compound  symmetry  system  method  remark  result
rhombohedral In2Zn2CdO6  R3m  under biaxial strain of +3% in the (11-20) plane, other dimensions fixed  r²SCAN+D3(BJ)-ATM  -  energy relative to the unstrained cell 21.98 meV/atom; mean in-plane stress, positive in tension 8.243 GPa
orthorhombic YGeNO2  Imma  -  r2SCAN meta-GGA  without LO-TO splitting  highest zone-center phonon 794 cm-1